Calculated properties

When the reaction Ge-H* + SiH3(NiPr2) → Ge-SiH3* + HNiPr2 (ligand exchange on a hydrogen-ended surface) on Ge(111) terminated by one H atom per outermost Ge atom (1.25 nm² cell) is calculated with rev-vdW-DF2//r2SCAN+rVV10 (remark: not checked against measurements), the adsorption energy before reaction (negative if bound) is -0.39 eV, the energy of the separated products relative to the separated reactants is -0.18 eV, the reaction energy excluding product desorption (separated reactants to adsorbed products) is -0.32 eV and the E_des (product) is 0.14 eV. We ran r2SCAN+rVV10 on the etch step H(g) → H (on the site's neighbour N), with none of the surface's bonds parted (the first reaction of H• near the Si-N back bond (to *NH) of (*N)2(*NH)SiF) on amorphous Si3N4 with surface concentrations [F] = 4.3 nm⁻² and [NH] = 4.3 nm⁻² (near the site: one N that starts bonded to H at 1.01, Si at 1.69 and Si at 1.71 Å, 1.16 nm² cell) (remark: not checked against measurements; one patch of a glass that a learned potential made; one site of one small amorphous model; the surface is metastable, as it has a lower form) and found that its reactant adsorption energy (negative if bound) is -0.11 eV. We ran HSE06-D3(BJ)//r2SCAN+rVV10 on the ligand transfer O* + SiF4 → O-SiF3* + F*, which hands F to a top Si atom (originally bonded to 4 O) on amorphous SiO2 with 1.4 free OH per nm² (1.45 nm² cell) (remark: not checked against measurements; one patch of a glass that a learned potential made; the site is in a strained three-membered ring; the surface is metastable, as it has a lower form) and found that its adsorption energy before reaction (negative if bound) is -0.43 eV and its ΔE_rxn (separated reactants → product) is -1.90 eV. When the etch step (*Si)2(*SiCl)SiCl + Br(g) → Si-Br-Si, with the radical bridging the two atoms whose bond has parted (Br• breaking the Si-Si dimer bond) on dimer-reconstructed Si(100)-(2×1) surface with each dimer atom capped by one Cl (1.18 nm² cell) is calculated with RPBE//r2SCAN+rVV10 (remark: not checked against measurements; without the halogen atom's spin-orbit coupling), the adsorption energy before reaction (negative if bound) is -0.01 eV. When the reaction O-H* + FeCp2 → O-Fe(C5H5)* + CpH (first ligand exchange) on hydroxyl-terminated α-Al2O3(0001), 15.3 bridging OH per nm² (1.37 nm² cell) is calculated with rev-vdW-DF2//r2SCAN+rVV10 (remark: not checked against measurements), the adsorption energy before reaction (negative if bound) is -0.65 eV, the energy of the separated products relative to the separated reactants is 2.05 eV, the energy of the separated products relative to the separated reactants, at the best site found is 1.65 eV, the reaction energy excluding product desorption (separated reactants to adsorbed products) is 1.79 eV and the E_des (product) is 0.26 eV. We ran r2SCAN+rVV10 on the reaction PH3(g) → PH2* + H* (dissociative adsorption; PH2 goes to the Ga atom and H to the As atom) at two bonded surface atoms (bare Ga and bare As) on bare GaAs(110) with an in-plane strain of +3.0% (1.44 nm² cell) (remark: not checked against measurements) and found that its adsorption energy before reaction (negative if bound) is -0.83 eV and its reaction energy ΔE, separated reactants → product is -0.64 eV. When the ligand transfer F* + BBr3 → Br* + BFBr2, which hands Br to a top La atom (originally bonded to 9 F) on (0001) LaF3 surface (1.33 nm² cell) is calculated with HSE06-D3(BJ)//r2SCAN+rVV10 (remark: not checked against measurements), the adsorption energy before reaction (negative if bound) is -1.62 eV, the ΔE (separated reactants → separated products) is -1.03 eV, the E(adsorbed products) − E(separated reactants) is -2.41 eV and the reaction energy of the product desorption step is 1.38 eV. We ran r2SCAN+rVV10 on the ligand transfer F* + NbCl5 → Cl* + NbFCl4, which hands Cl to a top Al atom (originally bonded to 5 F) on α-AlF3(01-12) at its fivefold-coordinated site (1.92 nm² cell) (remark: not checked against measurements) and found that its adsorption energy before reaction (negative if bound) is -1.75 eV. We ran HSE06-D3(BJ)//r2SCAN+rVV10 on the reaction AlCH3(g) + H* → AlH(CH3)* (insertion in a surface bond) at a surface N atom on H-covered (000-1) surface of InN (H on three top atoms in four, 1.30 nm² cell) (remark: not checked against measurements) and found that its adsorption energy before reaction (negative if bound) is -2.70 eV and its reaction energy ΔE, separated reactants → product is -2.81 eV. We ran RPBE//r2SCAN+rVV10 on the reaction OH* + MeOH → OMe* + H2O (surface group's replacement) on bixbyite-structure In2O3(111) surface hydroxylated with 3.4 bridge-bonded OH per nm² (1.78 nm² cell) (remark: not checked against measurements) and found that its adsorption energy before reaction (negative if bound) is -0.43 eV, its energy of the separated products relative to the separated reactants is 0.18 eV, its reaction energy excluding product desorption (separated reactants to adsorbed products) is -0.24 eV and its E_des (product) is 0.42 eV. When the reaction GaCl3(g) → GaCl2* + Cl* (dissociative adsorption; GaCl2 goes to the N atom and Cl to the Al atom) at two top atoms that face each other across a trough (bare Al and bare N) on clean AlN(10-10) (1.23 nm² cell) is calculated with HSE06-D3(BJ)//r2SCAN+rVV10 (remark: not checked against measurements), the adsorption energy before reaction (negative if bound) is -4.26 eV. We ran HSE06-D3(BJ)//r2SCAN+rVV10 on the etch step *InF + HF(g) → *InF-F + H (on 1 As) (HF splitting its H-F bond; once the site has reacted with 1 HF) on clean In0.5Ga0.5As(110) surface (1.46 nm² cell) (remark: not checked against measurements; the alloy is an ordered stand-in) and found that its reactant adsorption energy (negative if bound) is -1.13 eV. When the reaction O-H* + AlMe2(OiPr) → O-AlMe(OiPr)* + CH4 (first ligand exchange) on hydroxylated monoclinic ZrO2(-111) with 2.3 terminal OH, 2.3 bridging OH and 2.3 H2O per nm² (1.33 nm² cell) is calculated with RPBE//r2SCAN+rVV10 (remark: not checked against measurements; other bonds change too), the adsorption energy before reaction (negative if bound) is -0.49 eV. When the reaction H(g) + NH2* → NH* + H2(g) (abstraction by a radical) at a surface C atom at a step's edge on bilayer-stepped 4H-SiC(0001), otherwise H-saturated (a neighbouring C bears H, 2.62 nm² cell) is calculated with ωB97M-V//r2SCAN+rVV10 (remark: not checked against measurements), the adsorption energy before reaction (negative if bound) is 0.03 eV, the reaction energy excluding product desorption (separated reactants to adsorbed products) is -0.58 eV and the E_des (product) is 0.08 eV. When the reaction SnCl2(g) + H* → SnHCl2* (insertion in a surface bond) at a surface Sn atom next to Ge on H/Ge(001)-(2×1) (2.56 nm² cell) is calculated with rev-vdW-DF2//r2SCAN+rVV10 (remark: not checked against measurements), the adsorption energy before reaction (negative if bound) is -0.72 eV and the reaction energy ΔE, separated reactants → product is -0.60 eV. We ran r2SCAN+rVV10 on the reaction H2(g) + CH3* → H* + CH4(g) (exchange with a surface group; the molecule's H atom bonds to the surface group's C atom, and the rest of the molecule stays on the surface) at a surface In atom at the trench's edge on otherwise clean InAs(001)-β2(2×4) (a neighbouring As bears H, 2.96 nm² cell) (remark: not checked against measurements) and found that its adsorption energy before reaction (negative if bound) is -0.09 eV, its energy of the separated products relative to the separated reactants is 0.06 eV, its energy of the separated products relative to the separated reactants, at the best site found is -0.37 eV, its reaction energy excluding product desorption (separated reactants to adsorbed products) is -0.20 eV and its E_des (product) is 0.25 eV.